First-principles data

When Al₃Tl₆AgMg₂Ca₃ (space group F222, no. 22) is calculated with r²SCAN, the density is 6.952 g/cc, the mean nearest-neighbour (NN) spacing is 2.937 Å, the a-axis lattice constant is 6.329 Å, the b is 12.64 Å, the lattice parameter c is 18.91 Å and the mean bond length at the Mg site for 8-fold coordination is 2.993 Å.
When Pt substituting for Rh in HfRhNi4 (space group F-43m) (1 in 4) is calculated with r²SCAN, the a-axis lattice constant is 6.679 Å, the mean dopant-site bond length (CN = 16) is 2.808 Å and the relative change in mean atomic volume is 0.304 %.
When Al₁₆RhCuRu₆ (space group C2/m, no. 12) is calculated with r²SCAN, the density is 6.055 g/cc, the mean nearest-neighbour (NN) spacing is 2.571 Å, the a-axis lattice constant is 9.904 Å, the b is 8.408 Å, the lattice parameter c is 8.863 Å and the conventional-cell β is 116.5 deg.
When a neutral yttrium vacancy (V_Y) in ScYAsSe (space group R3m, no. 160) (52-atom cell, from the pure elements) is calculated with mBEEF (remark: doubtful: it includes the strain energy of another functional's geometry), the ΔE_f is 2.1 eV.
We ran r2SCAN+D3(BJ) on Sc₂S₂BrI (space group Pmm2, no. 25) and found that its a-axis lattice constant is 3.825 Å, its b is 5.076 Å and its lattice parameter c is 8.474 Å.
When Pt3Cu17AuZn3 (space group C2) is calculated with AM05, the DOS near E_F (about ±0.4 eV) is 0.346 states/eV per atom.
When CoPt2Ni4 (space group C2/m) is calculated with r²SCAN, the DOS near E_F (about ±0.2 eV) is 1.093 states/eV per atom, the spin polarization near the Fermi level is -72.95 % and the largest on-site spin moment is 2.013 μB.
We ran GGA-PBEsol on VHf₆As₂(101̄0) surface (space group P6̄2m, no. 189) (6.4 Å film) and found that its DOS near E_F (about ±0.2 eV) is 1.546 states/eV per atom.